According to r2SCAN on HSE06 geometries, the (In_Hf + In_Hf) complex in m-HfO2 (charge -1, spin 1/2, about C1 symmetry, nucleus: O with 1 Hf at 2.12 Å and 2 In at 2.19 to 2.27 Å, with the most spin) (remark: this charge is never the stable one; in a test radical the isotropic part was over 25% off the all-electron value) has an isotropic hyperfine interaction with the oxygen-17 nucleus of -87.4 MHz and an electron–nuclear dipolar coupling constant T for ¹⁷O (A∥ = A_iso + 2T) of -112 MHz.
According to DD-r2SCAN, the Vac_Y defect in cubic Y2O3 (on the Y site with 6 O neighbours at a mean 2.28 Å, net spin 0 μB at charge -1 and 1 μB at charge -2, in a metastable form at charge -2) (remark: one charge is never the lowest (negative U); a lower electronic state was found; the carrier changes its orbital on the way; one vibration describes it poorly; such barriers missed their lab check, and real ones can be far lower) has a Marcus barrier height for electron trapping at the defect with charge -1 of 0.03 eV.
At the r2SCAN level, AlAs (F-43m) (under a constant hydrostatic pressure of 8 GPa, in shear on (111) along [11-2], other stresses relaxed, stress and strain counted from the hydrostatic state) shows a ΔH_strain at 21% shear strain of 74.2 meV atom⁻¹, a ΔH_strain at 24.5% shear strain of 95.7 meV atom⁻¹, a ΔH_strain at 28% shear strain of 118.4 meV atom⁻¹, a ΔH_strain at 31.5% shear strain of 141.7 meV atom⁻¹, a ΔH_strain at 35% shear strain of 165.2 meV atom⁻¹ and a ΔH_strain at 38.5% shear strain of 188.3 meV atom⁻¹.
At the r2SCAN+rVV10 level, the band of the O-H stretch of hydrogen-bonded OH bonded to Si (one mode per cell) at the reacting site before the step O-HfCl(OH)2* + H2O → O-Hf(OH)3* + HCl (earlier: HfCl4 binds at O-H and loses Cl as HCl, then H2O replaces the grafted group's Cl with OH, releasing HCl (twice)) on α-cristobalite SiO2(101) surface with 4.9 single silanol groups per nm² (1.6 nm² cell) (remark: such values missed their lab check in r2SCAN+rVV10) shows a harmonic vibrational frequency of 3411 cm⁻¹ and a harmonic frequency ω of the deuterated analog (D for H) of 2489 cm⁻¹.
At the r2SCAN with a full core hole level, an O atom (of a hydroxyl; neighbours Zn at 2.00 Å (which has 5 O), Zn at 2.05 Å (4 O), In at 2.21 Å (5 O); H at 1.001 Å; 1.0 Å from the defect) at interstitial H (charge +1; as a hydroxyl; nearest metals Zn at 2.4 Å, Zn at 2.4 Å, In at 2.5 Å, Ga at 2.6 Å and Ga at 2.9 Å) in a-InGaZnO4 cooled at a rate of 3 × 10¹² K/s (1 eV broadening, energy scale calibrated to ZnO's measured peak) (remark: such values missed their lab check; a learned potential made the glass; includes a lasting rearrangement of the glass) shows an O K-edge absorption onset at a cross section of 0.25 Mb of 533.95 eV, a centroid energy of the O K-edge absorption spectrum between 528 and 548 eV of 539.45 eV, a position of the 1st of 3 absorption peaks at the O K edge of 538.0 eV, an O K-edge absorption peak energy (2nd of 3 peaks) of 543.4 eV and a photon energy at the 3rd of 3 O K-edge absorption maxima of 546.7 eV.
According to HSE06, the Pb_Al defect in α-Al2O3 (R-3c) (net spin 0 μB at charge +1 and 1 μB at charge 0) (remark: such energies were too low in their lab check) has a vertical emission energy for radiative capture of an electron by the defect in charge state +1 of 2.37 eV, a vertical excitation energy from the defect level to the CBM, initial charge state 0 of 5.42 eV, a vertical PL energy, valence band hole captured by the defect at q = 0 of 2.70 eV and an E_opt (vertical), hole photoionization to the valence band from charge +1 of 5.74 eV.
According to rev-vdW-DF2 on r2SCAN+rVV10 geometries, the reaction P-O + HBr → P-Br + H-O of one molecule with one P-O bond in borophosphosilicate glass with three B and two P to 14 Si (modelled as Si28B6P4O75) (lowest found in a search over such bonds) (remark: the same calculation in r2SCAN+rVV10 missed its lab check on reaction energies; the glass is a bond-switching model) has a ΔEr with respect to the isolated gas molecule and the empty glass host (exothermic if < 0) of 0.00 eV.
According to r2SCAN, a Zn atom (bonded to 4 O and 1 H; to 4 O without the defect; 1.82 Å from the defect) at interstitial H (charge -1; as H on metal; nearest metals Zn at 1.7 Å, Zn at 1.8 Å, Ga at 3.0 Å, Ga at 3.1 Å and Ga at 3.1 Å) in amorphous Ga-Zn oxide (Ga:Zn = 1:1) (remark: such values missed their lab check; a learned potential made the glass; usually not the lowest form at this charge; the sign means little, as η is near 1) has a ⁶⁷Zn C_Q of 23.1 MHz and a ηQ of 0.93.
At the TASK on r2SCAN geometries level, MgZnO2 (Pmc21) with Ce on 6.25% of the Mg sites (1.3×10²¹ cm⁻³) (ordered alloy, periodic array of neutral dopants, at the undoped r2SCAN lattice, no spin-orbit coupling) (remark: the same calculation in HSE06 missed its lab check) shows a computed band gap change of the undoped host at the same electron concentration in a jellium background of -0.095 eV, an optical bandgap increase of the undoped host with as many excess electrons in a homogeneous neutralizing background of 0.948 eV, an optical effective mass of the undoped host with the same number of electrons added in a jellium background of 0.512 m₀ and an unscreened plasma energy Ep of the undoped host with an equal conduction-electron density on a uniform positive background of 1.89 eV.
At the ωB97X-D3(BJ) level, the transition state of the gas-phase silylation MoH2(EtCp)2 + SiH4 → MoH(EtCp)2(SiH3) + H2 (singlet path) shows an imaginary frequency magnitude of 1008 cm⁻¹, a hydrogen–silicon interatomic distance for the additional bond joining the reactants of 1.78 Å, a H-Si Mayer bond order (extra bond between the reactants) of 0.25 and a sum of Hirshfeld charges on the atoms of the first reactant of 0.41 e.
At the rev-vdW-DF2 level, CoCl adsorbed on Si-terminated CoSi2(111) precovered with 9.0 Cl per nm² (1.12 nm² cell) (remark: this method missed its lab check on clean surfaces; the surface itself rearranges; the layer rearranges into a higher form than its reference, and a lower one may exist; may include a further rebuilding of the surface) shows a ΔEf (vs. Co(s), HCl(g), H2(g)) of 0.63 eV and a change in E_ads with respect to the pristine surface (positive = less strongly bound) of 1.80 eV.
According to HSE06 on r2SCAN geometries, a Ga atom (bonded to 5 O at 1.88 to 2.05 Å) in amorphous In-Ga oxide (In:Ga = 1:5) (defect-free, quenched sample 3) (remark: such values missed their lab check; a learned potential made the glass; the sign means little, as η is near 1) has a ⁷¹Ga quadrupolar coupling constant C_Q of 22.9 MHz.
At the transition-state theory on ωB97M-V//r2SCAN+rVV10 with a CCSD(T) cluster correction level, the reaction GeH4(g) + Cl* → GeH3* + HCl(g) (exchange with a surface group; the two bonds swap partners) at a surface Sn atom next to Ge on Cl-covered Ge(001)-2×1 (2.56 nm² cell) (remark: not checked against measurements) shows a common logarithm of the barrier-crossing frequency per free site, in s⁻¹, from the gas at 1 Torr and 300 °C of -10.1, a common logarithm of the barrier-crossing frequency per free site, in s⁻¹, from the gas at 1 Torr and 400 °C of -8.1, a common logarithm of the barrier-crossing frequency per free site, in s⁻¹, from the gas at 1 Torr and 500 °C of -6.6, a log k (base 10, s⁻¹) referenced to the adsorbed state, T = 300 °C of -1.9 and a log k (base 10, s⁻¹) referenced to the adsorbed state, T = 400 °C of 0.2.
According to HSE06, the (Ta_Hf + Mg_Hf) complex in ordered Hf0.5Zr0.5O2 (Pc) (polar orthorhombic phase, Hf and Zr in alternate (001) planes, charge 0, spin 1/2, about C1 symmetry, nucleus: Zr with 7 O at 2.02 to 2.28 Å, 2.28 Å from the atom with the most spin) (remark: the isotropic part is numerically unsure by about 3 MHz; the isotropic part lacks core polarization) has a ⁹¹Zr Fermi contact term A_iso of 9.78 MHz.
At the HSE06 on r2SCAN geometries level, an O atom (bonded to 1 In, 1 Ga and 2 Zn at 1.88 to 2.18 Å) in amorphous In-Ga-Zn oxide (In:Ga:Zn = 1:2:1) (defect-free, quenched sample 7) (remark: such values missed their lab check; a learned potential made the glass) shows a ¹⁷O NMR quadrupolar coupling parameter C_Q of 2.73 MHz.
According to HSE06, Sb on Si's site next to Te on Si's site in diamond cubic Si (Fd-3m) (net spin 0 μB at charge +1 and 1 μB at charge 0) (remark: it has rearranged away from the named sites; depends on the cell's size) has a configuration coordinate displacement ΔQ for the +1/0 transition of 0.80 amu^½ Å and a maximum atomic displacement between charge states +1 and 0 of 0.06 Å.